DFT results

Compound & System & Theory & Remark & EB(Al 2p3/2) (adsorbate-free surface E_vac = 0, calibrated to one experimental line) [eV] \\
\hline
Al2O3 (amorphous, 7.2 surface F per nm²) & surface Al atom (bonded to F and 4 O, and to O of the adsorbate; 1.8 Å below the adsorbate-free surface's top heavy atom) beside intact adsorbed W(CO)6, coverage 0.90 per nm² & PBEsol ΔSCF on r2SCAN+rVV10 geometries & its lab check passed, but had no case like this; one small patch, and a learned potential made the glass; the surface is metastable, as it has a lower form; its calibration, in a metal, may not carry over & 81.60 \\
AlN(0001) surface with three F atoms per four surface Al atoms & surface Al atom (bonded to F and 3 N; 1.7 Å below the adsorbate-free surface's top heavy atom) beside intact adsorbed SiH4, coverage 1.00 per nm² & r2SCAN ΔSCF on r2SCAN+rVV10 geometries & its lab check passed, but had no case like this; the slab has an unscreened polarization field; the slab's own field lowers the top's lines by roughly 0.55 eV against the substrate's; its calibration, in a metal, may not carry over; a bond of the surface opens & 79.73 \\